Computed values

Crystal; Symmetry; Case; Theory; Remark; Fermi level above the bulk VBM at which the defect at the core changes between charge states +1 and 0 [eV]
carborundum (SiC); F-43m; Ta replacing Si at a full screw dislocation, Burgers vector 1/2⟨110⟩, line along ⟨110⟩, core structure: glide set, reconstructed with a double period, one defect per 12.3 Å of line; r²SCAN; not checked against measurements; 1.59